Calculated properties

Q: What does rev-vdW-DF2 give for a 2D slab of monoclinic PtSSe (C2/m, #12) (2 monolayers)?
A: The electron affinity is 4.94 eV.